conversion of Mo(NH2)F5* and H* to Mo(NH2)F4* and HF* on the mixed Mo–N termination of β-Mo2N(001) | r²SCAN+rVV10//rev-vdW-DF2 (remark: the same calculation in rev-vdW-DF2 missed its lab check; may include the slab's own magnetism) | activation barrier with respect to the separately adsorbed reactants 1.36 eV
HCl/α-Al2O3(0001) adsorption system (10.2 molecules nm⁻², initially clean surface), removal of one surface atom as AlCl3(g), 1.37 nm² surface cell | HSE06//r²SCAN+rVV10 (remark: not checked against measurements; a rebuilt layer, which a real surface needn't reach; an upper bound) | removal energy of the most easily removed site found, with surface species providing any ligands 0.64 eV
Pt-substitutional Co in freestanding ML 1T-PtSe2 | dielectric-dependent range-separated hybrid r²SCAN | upper limit of the stable charge-state range 0.00 e | lower limit of the stable charge-state range -1 e
surface step TaI5* + AlH3* → AlH3I* + TaI4* on the aluminum-terminated (110) face of Al3Ta | harmonic transition-state theory on rev-vdW-DF2 (remark: this method missed its lab check on barriers; further bonds break past the saddle) | base-10 logarithm of the per-site forward rate constant in s⁻¹ at 200 °C and unit coverages 7.5 | base-10 logarithm of the per-site forward rate constant in s⁻¹ at 300 °C and unit coverages 8.3 | base-10 logarithm of the per-site forward rate constant in s⁻¹ at 400 °C and unit coverages 8.9 | log10 of the site-normalized backward rate constant in s⁻¹ at unit coverages, 300 °C -2.9